First-principles data

Compound & Space group & System & Functional & Result \\
\hline
Ca4Au3Sb & I4/mmm & - & DFT-r2SCAN & lattice constant a 5.237 Å; lattice constant c 14.48 Å \\
tetragonal AuSc$_{2}$Mg & P4/mmm & Mn atom occupying a Mg lattice site, 1 in 8 & DFT-r2SCAN & lattice constant a 4.754 Å; lattice constant c 3.531 Å; mean distance from the doped site to its 14 nearest neighbours 3.094 Å; change in volume per atom -1.965 % \\